## GaAsSiTe (#156)
SevenNet-l3i5+D3(BJ) (machine-learned potential) results
elastic constant C44: 16.69 GPa
Poisson's ratio (Hill average): 0.313

## MgGdCu2 (#225)
HSE results
elastic constant C44: 22.34 GPa
largest spin moment on one atom: 7.277 μB
Poisson's ratio (Hill average): 0.335
longitudinal speed of sound in a polycrystal: 3.799 km/s
transverse speed of sound in a polycrystal: 1.891 km/s
elastic Debye temperature: 236.1 K

## ZrAuCuIn (#216)
HSE results
elastic constant C44: 68.27 GPa
Poisson's ratio (Hill average): 0.359

## ordered GaP0.2As0.8 (#119)
PET-MAD-S 1.6 (machine-learned potential) results
elastic constant C44: 53.76 GPa
Poisson's ratio (Hill average): 0.236
Vickers hardness (empirical estimate): 6.327 GPa
longitudinal speed of sound in a polycrystal: 4.891 km/s
transverse speed of sound in a polycrystal: 2.877 km/s
elastic Debye temperature: 337.4 K